r2SCAN+rVV10 gives the ligand transfer F* + BCl3 → Cl* + BFCl2, which hands Cl to a top Zr atom (originally bonded to 6 F; already with 2 Cl in place of as many F) on β-ZrF4(100) (1.54 nm² cell) (remark: not checked against measurements) an adsorption energy E_ads prior to reaction, with negative values for exothermic adsorption of -0.53 eV and a reaction energy from the separated reactants to the adsorbed products, before desorption of 0.27 eV.
rev-vdW-DF2//r2SCAN+rVV10 predicts that the removal of one surface atom as H2O(g) on initially bare amorphous InGaZnO4, after adsorbing 1.7 HCl per nm² (1.16 nm² cell) (remark: not checked against measurements; a rebuilt layer, which a real surface needn't reach; an upper bound; one patch of a glass that a learned potential made) has an energy of removal at the most favourable site found, using surface ligands where any are needed of 2.09 eV.
ωB97X-D3(BJ) predicts that gaseous TaHI4 has a dipole moment μ of 0.78 D.
r²SCAN gives polar orthorhombic (Pca21) Hf0.5Zr0.5O2 with Cr on 6.25% of the cation sites and compensating vacancies on 1.56% of the O sites (stress-free, one quasi-random Hf15Zr15Cr2O63 cell, single domain, axis 1 the long one and 3 along the polarization as counted from fluorite) (remark: not checked against measurements) an elastic constant C44 of 86 GPa, an elastic constant C55 of 73 GPa and an elastic constant C66 of 119 GPa.
DD-r2SCAN predicts that Cr on Ga's site in β-Ga2O3 in C2/m (on the Ga site with 4 O neighbours at a mean 1.84 Å, net spin 1 μB at charge +2 and 2 μB at charge +1, in a metastable form at charge +1) (remark: the host also self-traps holes; such barriers missed their lab check, and real ones can be far lower) has a ΔEb for h⁺ capture (Marcus), initial charge state +1 of 0.00 eV.
binary-encounter-Bethe (BEB) theory on Hartree-Fock orbitals with an ωB97M-V threshold gives gaseous CoBr(CO) (name: bromo(carbonyl)cobalt) (remark: not checked against measurements; Hartree-Fock's electronic state may differ from DFT's) a total electron ionization cross section at 10 eV of 0.134 Å², a total electron ionization cross section at 12 eV of 0.833 Å², a total electron ionization cross section at 15 eV of 2.10 Å², a total electron ionization cross section at 20 eV of 3.94 Å², a total electron ionization cross section at 30 eV of 6.68 Å² and a total electron ionization cross section at 50 eV of 9.03 Å².
B2GP-PLYP-D3(BJ)//ωB97X-D3(BJ) predicts that the gas-phase dissociation AlCl3(CO) → AlCl2(CO) + Cl (remark: not checked against measurements) has a 0 K bond dissociation energy of 5.04 eV.
r2SCAN+rVV10 predicts that HBr/InP(110) (6.1 molecules nm⁻² adsorbed on the clean surface) (1.47 nm² cell) (remark: a rebuilt layer, which a real surface needn't reach; from a provisional projection) has a pre-modification ⟨ICOHP(In–P)⟩ over unbroken backbonds of outward-displaced surface In coordinated by 3 added Br of -5.07 eV and a mean ICOHP per surviving In–P back bond on the modified surface (lifted surface In bonded to 3 of the added Br atoms) of -4.00 eV.
PBEsol ΔSCF on r2SCAN+rVV10 geometries predicts that a surface Co atom (bonded to 7 Si, and to C of the adsorbate; 0.4 Å below the adsorbate-free surface's top heavy atom) beside reacted CF3 (split into CF2 (on Co and Si) and F (on Si)) on Si-terminated bare CoSi₂(111) surface (outermost trilayer Si-Co-Si) (coverage 0.91 per nm²) (remark: its lab check passed, but had no case like this; other products may be lower) has a Co 2p3/2 core-level shift with respect to the substrate line of -0.02 eV.
r²SCAN predicts that monoclinic (P21/c) HfO2 with La on 12.5% of the cation sites and Nb on 12.5% of the cation sites (stress-free, one quasi-random Hf24La4Nb4O64 cell) (remark: not checked against measurements) has a smallest of the three pseudocubic lattice parameters of 5.186 angstrom, an intermediate-length cell edge in the pseudocubic setting of 5.223 angstrom and a longest pseudocubic lattice parameter of 5.401 angstrom.
transition-state theory on optB88-vdW//r2SCAN+rVV10 predicts that tricarbonyl(trimethylenemethane)ruthenium adsorbed on a full inhibitor layer of 1,2,4-triazole (bound by triazole + OH* → C2H2N3* + H2O; 3.4 per nm²), less one molecule per cell, on amorphous SiO₂ surface with an OH density of 4.1 nm⁻² (1.45 nm² cell) (remark: not checked against measurements; one patch of a glass that a learned potential made; the slab has a lower form; with estimated vibrations) has an Arrhenius desorption activation energy of the intact molecule at 250 °C of 0.74 eV, a log10(k_des/s⁻¹) for molecular desorption at 150 °C of 8.8, a log10(k_des/s⁻¹) for molecular desorption at 250 °C of 10.5 and a log10(k_des/s⁻¹) for molecular desorption at 350 °C of 11.6.
r2SCAN+rVV10//rev-vdW-DF2 predicts that the bond-breaking step that turns adsorbed AlF₂I into adsorbed AlF₂ plus iodine adatom on Al/Ir-terminated IrAl(110) (remark: the same calculation in rev-vdW-DF2 missed its lab check; DFT didn't follow the whole path) has an ETS relative to the gas-phase reactant of -2.94 eV.
r2SCAN+rVV10//rev-vdW-DF2 gives SiCl₂N(C(CH₃)(NCH₃))(CH₃) adsorbed on Ni/Si-terminated NiSi(111) (remark: the same calculation in rev-vdW-DF2 missed its lab check) a formation energy w.r.t. CH₄(g), NH₃(g), SiH₄(g), HCl(g) and H₂(g) of 0.21 eV.
r2SCAN (VASP) predicts that Cd_Al at the (111) intrinsic stacking fault in aluminum nitride in F4̄3m (charge -1, relative to its site in the bulk on the polar fault's lower-energy side) (remark: not checked against measurements; uncertain by about 0.02 eV from the potential step across the fault) has an E_site at d = 0.3 Å from the fault center (cation-face side, hexagonal layer) of 0.471 eV, a relative defect energy ΔE at a hexagonal (h) site 2.2 Å from the fault mid-plane towards the anion-polar face of 0.128 eV, an E_seg (cubic stacking, 2.8 Å from the fault midplane toward the cation face) of 0.570 eV, an E_site (cubic stacking, 4.7 Å from the fault midplane toward the anion face) of -0.035 eV and an E_site (cubic stacking, 12.3 Å from the fault midplane toward the anion face) of 0.001 eV.
LAK ΔSCF on r2SCAN geometries predicts that the nearest metal to an H on metal at interstitial H (charge -1) in amorphous In-Ga-Zn-O (In:Ga:Zn = 1:3:2) (remark: not checked against measurements; a learned potential made the glass; without the cell's charged background, about 0.2 eV higher per unit of positive charge; some sites include a lasting rearrangement of the glass; most sites probably have a lower form) has a mean Ga 2p core-level binding-energy shift over 6 Ga sites (relative to the Ga mean in the defect-free film) of -0.30 eV, a min. ΔBE(Ga 2p) (6 Ga sites, vs. mean Ga BE of the defect-free film) of -0.74 eV, a Ga 2p core-level binding energy shift relative to the Ga average in the defect-free film (maximum over 6 sites where the atom is Ga) of 0.08 eV, a Ga 2p core-level binding energy shift relative to the Ga average in the defect-free film, averaged over the 3 sites bonded to 3 O and 1 H of -0.39 eV, a Ga 2p core-level binding energy shift relative to the Ga average in the defect-free film, averaged over the 3 sites bonded to 4 O and 1 H of -0.21 eV and a mean In 3d core-level binding-energy shift over 4 In sites (relative to the In mean in the defect-free film) of -0.09 eV.
r2SCAN with a full core hole gives the mean spectrum of 8 random O atoms in amorphous In-Ga-Zn-O (In:Ga:Zn = 1:1:4) (defect-free, quenched sample 3, 1 eV broadening, energy scale calibrated to ZnO's measured peak) (remark: such values missed their lab check; a learned potential made the glass) a leading-edge position of the O K-edge XAS at σ_abs = 0.25 Mb of 532.31 eV, a normalized first moment of the O K-edge XAS spectrum over 528–548 eV of 538.63 eV and an energy of the absorption maximum in the single-peaked O K-edge spectrum of 536.9 eV.